Within HSE06 on r2SCAN geometries, an In atom (bonded to 7 O; 3.75 Å from the defect) at an O vacancy holding one H (charge -1; as H on metal; the missing O was bonded to 3 In and 1 Zn; nearest metals Zn at 1.7 Å, In at 1.9 Å, In at 2.0 Å, In at 2.4 Å and Ga at 3.7 Å) in a-In–Ga–Zn–O with cation ratio In:Ga:Zn = 2:1:1 (remark: such values missed their lab check, which had only other elements; a learned potential made the glass; it may ionize in a larger cell; metals trap two of the electrons, and in HSE06 such forms are almost never as stable as charge +1) is found to have a QCC C_Q for In-115 of -126 MHz. An In atom (bonded to 5 O; 3.96 Å from the defect) at an O vacancy (charge +2; the missing O was bonded to 2 In and 1 Zn; nearest metals Zn at 1.9 Å, In at 1.9 Å, In at 2.3 Å, In at 3.1 Å and In at 3.2 Å) in a-In–Ga–Zn–O with cation ratio In:Ga:Zn = 4:1:1 was studied in HSE06 on r2SCAN geometries (remark: such values missed their lab check, which had only other elements; a learned potential made the glass; the sign means little, as η is near 1), where its QCC C_Q for In-115 equals -223 MHz. An In atom (bonded to 6 O; 3.81 Å from the defect) at interstitial H (charge -1; as H on metal; nearest metals Zn at 1.6 Å, In at 2.0 Å, Zn at 2.4 Å, Zn at 2.7 Å and Zn at 3.1 Å) in In-Zn-O in the amorphous phase (In:Zn at. ratio 1:1) was studied in r2SCAN (remark: such values missed their lab check, which had only other elements; a learned potential made the glass; usually not the lowest form at this charge; includes a lasting rearrangement of the glass), where its QCC C_Q for In-115 equals -79 MHz and its quadrupolar asymmetry equals 0.79. Within HSE06 on r2SCAN geometries, an In atom (bonded to 6 O at 2.05 to 2.35 Å) in In-Ga-O in the amorphous phase (In:Ga at. ratio 1:1) (non-defective cell, melt-quench realization 6) (remark: such values missed their lab check, which had only other elements; a learned potential made the glass) is found to have a QCC C_Q for In-115 of 295 MHz. An In atom (bonded to 5 O; to 6 O without the defect; 2.88 Å from the defect) at an O vacancy holding two H (charge 0; as two H on metals; the missing O was bonded to 2 In and 2 Ga; nearest metals Ga at 1.6 Å, Ga at 1.9 Å, In at 2.9 Å, In at 3.4 Å and In at 3.5 Å) in a-In–Ga–Zn–O with cation ratio In:Ga:Zn = 3:2:1 was studied in HSE06 on r2SCAN geometries (remark: such values missed their lab check, which had only other elements; a learned potential made the glass; includes a lasting rearrangement of the glass), where its QCC C_Q for In-115 equals -200 MHz. An In atom (bonded to 6 O; 3.96 Å from the defect) at interstitial H (charge +1; as a hydroxyl; nearest metals In at 2.6 Å, In at 2.7 Å, In at 3.1 Å, In at 3.3 Å and In at 3.4 Å) in In2O3 in the amorphous phase was studied in HSE06 on r2SCAN geometries (remark: such values missed their lab check, which had only other elements; a learned potential made the glass; includes a lasting rearrangement of the glass), where its QCC C_Q for In-115 equals -195 MHz. Within HSE06 on r2SCAN geometries, an In atom (bonded to 5 O; 3.83 Å from the defect) at an O vacancy (charge +2; the missing O was bonded to 2 In and 1 Ga; nearest metals Ga at 2.1 Å, In at 2.3 Å, In at 2.4 Å, In at 3.4 Å and In at 3.6 Å) in In-Ga-O in the amorphous phase (In:Ga at. ratio 2:1) (remark: such values missed their lab check, which had only other elements; a learned potential made the glass) is found to have a QCC C_Q for In-115 of -193 MHz. Within r2SCAN, an In atom (bonded to 6 O at 2.11 to 2.48 Å) in a-In–Ga–Zn–O with cation ratio In:Ga:Zn = 1:4:1 (non-defective cell, melt-quench realization 7) (remark: such values missed their lab check, which had only other elements; a learned potential made the glass) is found to have a QCC C_Q for In-115 of 203 MHz and a quadrupolar asymmetry of 0.23.